According to GGA-PBEsol, a S substitutional on N (S_N) in Zr2CN (R-3m) (sublattice concentration 1/7) has a DOS near E_F (about ±0.4 eV) of 0.264 states/eV per atom.